## Mn at the Σ9 (221)[1-10] symmetric tilt grain boundary in fcc Rh, 1.15 solute atoms per nm²
r2SCAN results
remark: this method missed its lab check
strongest-binding-site segregation energy, relative to the most stable site in bulk Rh (negative if bound): -0.12 eV